First-principles data

According to HSE06 hybrid DFT, orthorhombic Ba₂Bi₂O₅ in #46 (-4.5% (001) biaxial strain, out-of-plane dimension fixed) has a computed smallest valence-to-conduction band gap at the same k-point of 2.016 eV, an elastic strain energy of 44.20 meV atom⁻¹ and a ⟨σ∥⟩ (tension positive) of -8.640 GPa.